Computed values

We ran mBEEF on AgBS2 (R3c) and found that its median photon energy of the optical transitions is 6.416 eV.
We ran hybrid DFT (HSE06) on Si2PN (P2/m) and found that its median photon energy of the optical transitions is 5.702 eV and its SiN–SiP mixing energy (Pnnm endmembers as reference) is 259.9 meV/atom.
We ran hybrid DFT (HSE06) on AuAgS4 (P2/c) (remark: doubtful: two programs disagree under PBEsol) and found that its median photon energy of the optical transitions is 4.310 eV.
When SnSbSe3 (R-3) is calculated with EV93, the median photon energy of the optical transitions is 3.127 eV.
We ran DFT (r2SCAN) on HfZr2SiC4 (P3m1) and found that its median photon energy of the optical transitions is 3.974 eV.
When NaHS (Pmc21) is calculated with DFT (PBEsol), the median photon energy of the optical transitions is 7.447 eV.
When CuCd2InS4 (Fmm2) is calculated with DFT (r2SCAN), the median photon energy of the optical transitions is 5.331 eV.
When Ge4SeTe3 (Pm) is calculated with evGW@r2SCAN (remark: doubtful), the median photon energy of the optical transitions is 1.286 eV.
When Mg2Al3GaGe2N8 (Cm) is calculated with DFT (PBEsol), the median photon energy of the optical transitions is 7.322 eV and the MgGa2GeN4–MgAl2GeN4 mixing energy (Amm2 endmembers as reference) is 1.018 meV/atom.
When BaCaAl4O8 (Pm) is calculated with hybrid DFT (HSE06), the median photon energy of the optical transitions is 13.92 eV and the CaAl2O4–BaAl2O4 mixing energy (P21/m endmembers as reference) is 35.76 meV/atom.
We ran hybrid DFT (HSE06) on ZnIn2GeN4 (Fmm2) and found that its median photon energy of the optical transitions is 7.350 eV.
We ran DD-RSH-CAM on Ca3SeC3 (P-6m2) and found that its median photon energy of the optical transitions is 6.820 eV.
We ran TASK on MgGa2GeN4 (Pmm2) and found that its median photon energy of the optical transitions is 9.077 eV.
We ran RS-DDH on Te3SeO8 (Pm) and found that its median photon energy of the optical transitions is 8.436 eV.
We ran hybrid DFT (HSE06) on Sn3GeO6 (R3) and found that its median photon energy of the optical transitions is 7.698 eV.
We ran hybrid DFT (HSE06) on ThTlAuS3 (Cmcm) and found that its median photon energy of the optical transitions is 5.407 eV.
When Os2SiGe (P21) is calculated with DFT (r2SCAN), the median photon energy of the optical transitions is 3.123 eV and the OsGe–OsSi mixing energy (P213 endmembers as reference) is 12.85 meV/atom.
We ran DFT (PBEsol) on CsAsF4 (C2) and found that its median photon energy of the optical transitions is 11.31 eV.
We ran mBJ on Mg3SnSSe3 (Cm) and found that its median photon energy of the optical transitions is 5.023 eV.
We ran HSE06+BSE on ZnSe (P42/mnm) and found that its median photon energy of the optical transitions is 4.963 eV.
When wurtzite SiC is calculated with HLE16, the median photon energy of the optical transitions is 7.794 eV.
When Sb4SeTe5 (P2/m) is calculated with B3LYP, the median photon energy of the optical transitions is 2.407 eV.
We ran DD-RSH-CAM on SrGaNbO5 (C2/c) and found that its median photon energy of the optical transitions is 11.22 eV.
We ran hybrid DFT (HSE06) on Rb2Al2Se3S (P1) and found that its median photon energy of the optical transitions is 7.726 eV and its RbAlS2–RbAlSe2 mixing energy (C2/c endmembers as reference) is 1.518 meV/atom.
When LaYSc2O8 (Cm) is calculated with hybrid DFT (HSE06), the median photon energy of the optical transitions is 10.20 eV.
When Mg4Ag2InGaS8 (Amm2) is calculated with DFT (r2SCAN), the median photon energy of the optical transitions is 6.909 eV and the Mg2AgInS4–Mg2AgGaS4 mixing energy (I-42m endmembers as reference) is 3.526 meV/atom.
We ran PBE0 on MgZn2Se2Te (Cm) and found that its median photon energy of the optical transitions is 6.842 eV.
When Sr2As3P3 (Cm) is calculated with LAK, the median photon energy of the optical transitions is 4.025 eV.
When Mg2Ga4SnGeN8 (Amm2) is calculated with TASK, the median photon energy of the optical transitions is 8.541 eV.
We ran DFT (r2SCAN) on CsTlCdTiO4 (I-4) and found that its median photon energy of the optical transitions is 7.030 eV.
We ran DFT (PBEsol) on RbCsAu4AsP (F222) and found that its median photon energy of the optical transitions is 2.089 eV and its RbCsAu4P2–RbCsAu4As2 mixing energy (I-4m2 endmembers as reference) is 0.124 meV/atom.
We ran DFT (PBEsol) on Cd2Zn2Hg2S3Se3 (Cm) and found that its median photon energy of the optical transitions is 4.314 eV and its Cd2Hg4S3Se3–Cd2Zn4S3Se3 mixing energy (Cm endmembers as reference) is 12.44 meV/atom.